## Bi2FeNiO6 (R3), +2.25% uniaxial strain along [0001]
GGA-PBEsol results
mean strain normal to the load axis: -0.509 %

## Ba₂ZrPbO₆ (P4/mmm), [001] axis strained uniaxially by -1.5%
GGA-PBEsol results
mean strain normal to the load axis: 0.332 %

## TiW₃C₂N₂ (P3m1), [1-100] axis strained uniaxially by +1.6%
GGA-PBEsol results
mean strain normal to the load axis: -0.362 %

## ordered ZnSe₀.₅Te₀.₅ (R3m), [0001] axis strained uniaxially by -2%
GGA-PBEsol results
mean strain normal to the load axis: 0.514 %

## ordered InP₀.₅As₀.₅ (P-4m2), [001] axis strained uniaxially by +1.5%
GGA-PBEsol results
mean strain normal to the load axis: -0.488 %

## TiSiC2 (P63mc), +0.8% uniaxial strain along [0001]
GGA-PBEsol results
mean strain normal to the load axis: -0.218 %

## Ba₂MnSnO₆ (P-3m1), [0001] axis strained uniaxially by -1%
GGA-PBE results
mean strain normal to the load axis: 0.103 %

## Ge₂Si (P3m1), [11-20] axis strained uniaxially by +2%
r²SCAN results
mean strain normal to the load axis: -0.336 %

## ordered In₀.₅Ga₁.₅O₃ (R3), [0001] axis strained uniaxially by +0.75%
GGA-PBEsol results
mean strain normal to the load axis: -0.176 %

## Fe₇Co₄Ni₃ (P4/mmm), [001] axis strained uniaxially by -1.5%
GGA-PBEsol results
mean strain normal to the load axis: 0.653 %

## Zr2Mo2C3Si (P63mc), -1% uniaxial strain along [0001]
r²SCAN results
mean strain normal to the load axis: 0.298 %

## EuPbTe2 (R-3m), -0.8% uniaxial strain along [0001]
GGA-PBE results
mean strain normal to the load axis: 0.270 %

## Ti2VS2Se4 (P3m1), +0.75% uniaxial strain along [1-100]
PBE+D3(BJ) results
mean strain normal to the load axis: -0.165 %

## h-BN (P63/mmc), -1% uniaxial strain along [11-20]
rev-vdW-DF2 results
mean strain normal to the load axis: 0.084 %

## ordered PtS₀.₅Se₁.₅ (P3m1), [11-20] axis strained uniaxially by +2.4%
PBE+D3(BJ) results
mean strain normal to the load axis: -0.898 %

## NiCu2Zn (P4/mmm), +0.8% uniaxial strain along [110]
GGA-PBE results
mean strain normal to the load axis: -0.239 %

## ordered MgS₀.₅Se₀.₅ (P4/mmm), [110] axis strained uniaxially by +0.75%
GGA-PBEsol results
mean strain normal to the load axis: -0.158 %

## In₂Ga₂AlN₅ (R3m), [11-20] axis strained uniaxially by +2%
LDA results
mean strain normal to the load axis: -0.483 %

## MoSi7C8 (R3m), +1% uniaxial strain along [0001]
r²SCAN results
mean strain normal to the load axis: -0.107 %

## Ca3P2 (P-3m1), +2% uniaxial strain along [11-20]
GGA-PBEsol results
mean strain normal to the load axis: -1.421 %

## In₃Ga₂Al₃N₈ (P3m1), [11-20] axis strained uniaxially by -1.2%
GGA-PBE results
mean strain normal to the load axis: 0.302 %

## 21R-SiC (R3m), [0001] axis strained uniaxially by -0.75%
GGA-PBEsol results
mean strain normal to the load axis: 0.074 %

## rutile TiO₂ (P4₂/mnm), [001] axis strained uniaxially by -2%
GGA-PBE results
mean strain normal to the load axis: 0.684 %

## Ti₃Se₂Te₄ (P3m1), [11-20] axis strained uniaxially by +1.5%
PBE+D3(BJ) results
mean strain normal to the load axis: -0.372 %